DFT results

When oxygen vacancy with incorporated nitrogen near the interface between amorphous HfO2 and the amorphous In3GaZn2O8 beneath it (0.0 Å into the amorphous HfO2 from interface 2) is calculated with r2SCAN (remark: one site in one model; the glass itself may hold the carrier; includes a wider rearrangement of the stack; the same calculation in HSE06 missed its lab check), the (+4/+3) charge transition level above the a-In3GaZn2O8 VBM is 0.47 eV and the (+4/+2) charge transition level above the a-In3GaZn2O8 VBM is 0.45 eV.

When C on O's site with added H near the interface of amorphous Al2O3 on amorphous In3GaZn2O8 (0.3 Å into the amorphous Al2O3 from interface 1) is calculated with HSE06 (remark: one site in one model; one charge is only metastable; the passivant doesn't stay bonded at the defect; includes a wider rearrangement of the stack; an unsure charge correction; this method missed its lab check), the (+5/+4) charge transition level above the a-In3GaZn2O8 VBM is 4.15 eV.